Calculated properties

HSE06 hybrid DFT run on SiO2/Si(001) (model 2), Si dangling bond (backed by three Si, a model of the Pb1 centre) near the interface, 1.1 Å into the Si from interface 2, total charge +1, reaction: Si-H + H on an anion → bare Si + H2 (remark: one path at one site in one model; the H2 is bound to the site; this method missed its lab check) finished: relative energy of the initial configuration (zero: isolated neutral dangling bond + gaseous H2 + hole at the top of the Si valence band) = -0.14 eV, transition state (TS) energy with the noninteracting neutral dangling bond, H2 gas molecule and Si valence-band-edge hole as the reference = 0.49 eV, final-state energy relative to the isolated neutral dangling bond, gas-phase H2 and a hole at the Si VBM = 0.13 eV
HISS run on near-interface Si dangling bond (back bonds: 2 Si, 1 O) in Al2O3 on Si(001), 0.6 Å into the Si from interface 2, the lower (001) face of Si against Al2O3, total charge +1, reaction: Si-H + H in a bond of the channel → bare Si + H2 (remark: one path at one site in one model; the same calculation in HSE06 missed its lab check) finished: relative energy of the initial configuration (zero: isolated neutral dangling bond + gaseous H2 + hole at the top of the Si valence band) = -0.63 eV, transition state (TS) energy with the noninteracting neutral dangling bond, H2 gas molecule and Si valence-band-edge hole as the reference = 0.54 eV, final-state energy relative to the isolated neutral dangling bond, gas-phase H2 and a hole at the Si VBM = -0.37 eV